DFT results

Compound & Symmetry & Case & Method & Remark & Substitution energy [eV] \\
\hline
Y$_{2}$C$_{3}$N$_{6}$ & C2/m & gallium-on-carbon substitution (site 1 of 2), 1/9 substitution & r²SCAN & - & 3.58 \\
Nb$_{3}$In & Pm$\bar{3}$n & gallium-on-indium substitution, 1/8 substitution & GGA-PBEsol & - & -0.79 \\
Nb$_{3}$B$_{4}$ & C2/m & sodium-on-niobium substitution (12-fold site), 1/15 substitution & r²SCAN+D3(BJ)-ATM & - & 2.95 \\
In$_{4}$AlAs$_{3}$Sb$_{2}$ & R3m & tellurium-on-antimony substitution (next to 4 In), 1/8 substitution & r²SCAN+D3(BJ) & - & 0.03 \\
TiNiAg & I4mm & gold-on-nickel substitution, 1/9 substitution & HSE06 & - & 0.13 \\
Ba$_{2}$Ir$_{3}$O$_{9}$ & I23 & iron-on-iridium substitution, 1/6 substitution & r²SCAN+rVV10 & doubtful: it includes the strain energy of another functional's geometry & -1.50 \\
TaCoNiAl & F$\bar{4}$3m & zirconium-on-tantalum substitution, 1/8 substitution & r²SCAN & doubtful: it includes the strain energy of another functional's geometry & -1.85 \\
NiCo$_{2}$Ge$_{2}$ & Pmma & gallium-on-cobalt substitution (10-fold site), 1/12 substitution & MACE-MPA-0 (machine-learned potential) & - & 0.53 \\
Au$_{6}$Zn$_{8}$Sn & R$\bar{3}$ & cobalt-on-zinc substitution (6-fold site), 1/16 substitution & r²SCAN & doubtful: it includes the strain energy of another functional's geometry & 1.74 \\
chalcopyrite copper gallium sulfide & I$\bar{4}$2d & gold-on-gallium substitution, 1/8 substitution & PET-OMat-S (machine-learned potential) & - & 2.23 \\
YFeIrSi$_{2}$ & I$\bar{4}$m2 & aluminum-on-iron substitution, 1/5 substitution & HSE06 & - & -0.76 \\
Si3CGe2 & C2221 & B substituting for C, 1 in 4 & PET-OMAD-S (machine-learned potential) & - & -0.33 \\
CoCuSn$_{4}$ & P4/mmm & nickel-on-copper substitution, 1/4 substitution & PET-OMat-S (machine-learned potential) & - & -0.58 \\
CaMgSn$_{6}$ & P4/mmm & yttrium-on-calcium substitution, 1/4 substitution & PET-MAD-S 1.6 (machine-learned potential) & - & -0.23 \\
Co$_{5}$Ga$_{3}$ & Cmmm & indium-on-gallium substitution (8-fold site), 1/12 substitution & r²SCAN & doubtful: two programs disagree under PBEsol & 1.19 \\
Heusler TiCo2Al & Fm-3m & Re substituting for Al, 1 in 8 & optB86b-vdW & doubtful: it includes the strain energy of another functional's geometry & 2.53 \\
wurtzite-stannite Cu$_{2}$HgGeS$_{4}$ & Pmn2$_{1}$ & gallium-on-germanium substitution, 1/4 substitution & PET-OMAD-S (machine-learned potential) & - & -0.71 \\
ScRh2NiB & P4/mmm & Co substituting for Rh, 1 in 12 & r²SCAN & - & 1.15 \\
MoVSe$_{2}$Te$_{2}$ & P3m1 & scandium-on-vanadium substitution, 1/4 substitution & r²SCAN & doubtful: it includes the strain energy of another functional's geometry & -1.01 \\
MgSiO3 post-perovskite & Cmcm & Cr substituting for Mg, 1 in 12 & HSE06 & - & 2.60 \\
Ta$_{9}$Co$_{2}$S$_{6}$ & P$\bar{6}$2m & iron-on-cobalt substitution, 1/4 substitution & GGA-PBEsol & - & 0.15 \\
RuIr$_{3}$ & I4/mmm & platinum-on-iridium substitution (site 2 of 2), 1/24 substitution & GGA-PBEsol & doubtful & 0.27 \\
Ruddlesden–Popper Sr$_{3}$Ti$_{2}$O$_{7}$ & - & antimony-on-titanium substitution, 1/8 substitution & PET-OMat-S+D3(BJ) (machine-learned potential) & - & 5.30 \\
Y$_{4}$ZrSi$_{3}$ & P$\bar{3}$1m & niobium-on-zirconium substitution, 1/4 substitution & LDA & doubtful: it includes the strain energy of another functional's geometry & 0.45 \\
Sn3Ge3Si2 & Pm & Sb substituting for Sn (next to 1 Ge, 1 Si and 2 Sn), 1 in 12 & PET-MAD-S 1.6 (machine-learned potential) & - & 0.06 \\
YRh6Si4 & P-6m2 & Pt substituting for Rh (4-fold site), 1 in 18 & OFR2 & doubtful: it includes the strain energy of another functional's geometry & -0.13 \\
Pd3Ni & C2/m & Fe substituting for Pd (site 1 of 3), 1 in 24 & MACE-MPA-0 (machine-learned potential) & - & -0.47 \\
MgO$_{8}$Cl$_{2}$ & P2$_{1}$/c & fluorine-on-oxygen substitution (site 4 of 4), 1/32 substitution & r²SCAN+rVV10 & - & -0.41 \\
Sr$_{2}$Cu$_{3}$InSn$_{4}$ & C222 & calcium-on-strontium substitution, 1/6 substitution & r²SCAN & - & 0.30 \\
Ag3Zn2Al6 & R-3m & Ga substituting for Al (next to 9 Al and 3 Zn), 1 in 24 & BEEF-vdW & doubtful: it includes the strain energy of another functional's geometry & 0.13 \\
In$_{5}$S$_{8}$ & I$\bar{4}$m2 & germanium-on-indium substitution (4-fold site), 1/10 substitution & r²SCAN & - & 0.73 \\
ScRhGa$_{5}$ & P4/mmm & nickel-on-rhodium substitution, 1/4 substitution & r²SCAN & - & 0.74 \\